Simulation summary

When a neutral missing S atom (v_{S}) (site 3 of 3) in ordered SnS1.75Se0.25 (space group R3m) (24-atom cell, μi = μi(pure element)) is calculated with PBE+D3 (remark: doubtful: it includes the strain energy of another functional's geometry), the E_form is 1.67 eV.
We ran DFT-r2SCAN on a neutral Si vacancy (next to 3 Ge and 1 Sn) in Sn5GeSi4 (space group Cm) (30-atom cell, from the pure elements) (remark: doubtful: it includes the strain energy of another functional's geometry) and found that its E_form is -0.42 eV.
We ran DFT-PBEsol on neutral antisite Ge on the Si sublattice (Ge_{Si}) in ordered Ge0.5Si0.5C (space group P-4m2) (32-atom cell, μi = μi(pure element)) (remark: doubtful: it includes the strain energy of another functional's geometry) and found that its E_form is 1.18 eV.
When a neutral missing C atom (v_{C}) in beta-SiC (carbon-rich, 54 atoms/cell) is calculated with DFT-PBE (remark: doubtful: it includes the strain energy of another functional's geometry), the E_form is 4.36 eV.
We ran PBE+D3(BJ) on neutral antisite S on the Sn sublattice (S_{Sn}) in SnTiS4 (space group P-3m1) (24-atom cell, μi = μi(pure element)) and found that its E_form is 2.47 eV.
When a neutral Ta vacancy (site 2 of 5) in Ta5NbC3 (space group P1) (36-atom cell, from the pure elements) is calculated with MACE-MPA-0 (machine-learned potential), the E_form is 4.39 eV.
When a neutral H interstitial defect (H_{i}) in Fe (space group Fm-3m) (27-atom cell, μi = μi(pure element)) is calculated with SevenNet-0 (machine-learned potential), the E_form is 0.54 eV.
When a neutral N interstitial defect (N_{i}) in spinel Cr2CuSe4 (28-atom cell, μi = μi(pure element)) is calculated with PET-OMat-S (machine-learned potential), the E_form is 2.05 eV.
We ran DFT-PBEsol on a neutral missing Ta atom (v_{Ta}) in NaGeTaO5 (space group C2/c) (32-atom cell, μi = μi(pure element)) and found that its E_form is 18.87 eV.
We ran DFT-PBE on a neutral missing C atom (v_{C}) (site 1 of 3) in GeSi8C3 (space group P3m1) (36-atom cell, μi = μi(pure element)) (remark: doubtful: it includes the strain energy of another functional's geometry) and found that its E_form is -1.65 eV.
We ran vdW-DF-C09 on a neutral F interstitial defect (F_{i}) in PbHCl (space group P63/mmc) (24-atom cell, μi = μi(pure element)) (remark: doubtful: it includes the strain energy of another functional's geometry) and found that its E_form is -2.32 eV.
We ran PET-MAD-S 1.6 (machine-learned potential) on a neutral missing Bi atom (v_{Bi}) (next to 3 Ga and 1 In) in Bi3Ga2In (space group P3m1) (24-atom cell, μi = μi(pure element)) and found that its E_form is 1.79 eV.
When a neutral missing Nb atom (v_{Nb}) (site 1 of 3) in MoNb (space group Cmm2) (niobium-rich, 24 atoms/cell) is calculated with DFT-PBEsol, the E_form is 3.47 eV.
When a neutral missing Pb atom (v_{Pb}) in CdPbSeTe (space group R3m) (biaxial ε∥ = +3%, (0001) plane in the ordered lattice's basis, cell size 28 atoms, μi at pure-element values) is calculated with DFT-PBEsol, the E_form is 1.73 eV.
When neutral antisite Cl on the As sublattice (Cl_{As}) in Ca2AsCl (space group P3m1) (biaxial ε∥ = +1.5%, (0001) plane in the ordered lattice's basis, cell size 36 atoms, μi at pure-element values) is calculated with DFT-PBEsol (remark: doubtful), the E_form is 0.12 eV.
When neutral antisite Ga on the Al sublattice (Ga_{Al}) (site 2 of 2) in ordered Ga0.5Al0.5As (space group P1) (36-atom cell, μi = μi(pure element)) is calculated with DFT-PBE (remark: doubtful), the E_form is 0.28 eV.
When a neutral missing Al atom (v_{Al}) in AlGaCu2Se4 (space group I-4) (40-atom cell, μi = μi(pure element)) is calculated with DFT-r2SCAN, the E_form is 3.42 eV.
When a neutral Ba vacancy in BaPbNb2O6 (space group P4/mmm) (40-atom cell, from the pure elements) is calculated with DFT-PBE (remark: doubtful: it includes the strain energy of another functional's geometry), the E_form is 2.40 eV.
We ran PET-MAD-S 1.6 (machine-learned potential) on a neutral missing Ge atom (v_{Ge}) (site 3 of 3) in ordered Ge0.375Si0.625 (space group R3m) (silicon-rich, 32 atoms/cell) and found that its E_form is 3.86 eV.
When neutral antisite Al on the Si sublattice (Al_{Si}) in AlSrSi (space group P-6m2) (24-atom cell, μi = μi(pure element)) is calculated with DFT-PBE (remark: doubtful: it includes the strain energy of another functional's geometry), the E_form is 0.54 eV.
We ran DFT (LDA) on a neutral S vacancy (site 2 of 4) in WMoS2Se2 (space group P3m1) (36-atom cell, from the pure elements) (remark: doubtful: it includes the strain energy of another functional's geometry) and found that its E_form is 3.51 eV.
We ran r²SCAN+D3(BJ) on a neutral missing Mo atom (v_{Mo}) (site 4 of 4) in ordered MoS0.25Se1.75 (space group P3m1) (36-atom cell, μi = μi(pure element)) and found that its E_form is 5.70 eV.
We ran SevenNet-l3i5 (machine-learned potential) on a neutral missing N atom (v_{N}) (site 4 of 6) in ordered Ga0.5Al0.5N (space group Cm) (24-atom cell, μi = μi(pure element)) and found that its E_form is 5.28 eV.
We ran MACE-MPA-0 (machine-learned potential) on a neutral missing P atom (v_{P}) in GaInPSb (space group P3m1) (36-atom cell, μi = μi(pure element)) and found that its E_form is 0.88 eV.
When a neutral C interstitial in Pd (space group Fm-3m) (27-atom cell, from the pure elements) is calculated with PET-OMat-S (machine-learned potential), the E_form is 0.30 eV.
When a neutral missing Ni atom (v_{Ni}) in NiCo (space group R-3m) (nickel-rich, 32 atoms/cell) is calculated with DFT-PBEsol, the E_form is 2.01 eV.
We ran DFT-PBEsol on a neutral H interstitial defect (H_{i}) in ordered Hf0.5Zr0.5O2 (space group Pc) (24-atom cell, μi = μi(pure element)) and found that its E_form is 2.05 eV.
When a neutral missing Y atom (v_{Y}) in α-Al3Y (yttrium-rich, 24 atoms/cell) is calculated with PET-OMAD-S (machine-learned potential), the E_form is 3.06 eV.
We ran PET-MAD-S 1.6 (machine-learned potential) on neutral antisite Si on the Ni sublattice (Si_{Ni}) in B20 NiSi (space group P213) (silicon-rich, 32 atoms/cell) and found that its E_form is 2.68 eV.
When a neutral Ba interstitial in Ba2ZrTiO6 (space group Amm2) (30-atom cell, from the pure elements) is calculated with SevenNet-0 (machine-learned potential), the E_form is 8.03 eV.
When a neutral missing Si atom (v_{Si}) in ordered Ge0.75Si0.25 (space group P3m1) (germanium-rich, 36 atoms/cell) is calculated with MACE-MPA-0 (machine-learned potential), the E_form is 2.07 eV.
We ran rev-vdW-DF2 on neutral antisite Mo on the S sublattice (Mo_{S}) in 2H-MoS2 (sulfur-rich, 24 atoms/cell) and found that its E_form is 8.31 eV.